RPBE run on Ga2SbAs (space group Pmm2), S substituting for As (site 2 of 2), 1 in 6 (remark: doubtful: it includes the strain energy of another functional's geometry) finished: substitution energy = 0.11 eV
LDA run on AlIn3O6 (space group R3) finished: bulk modulus = 192 GPa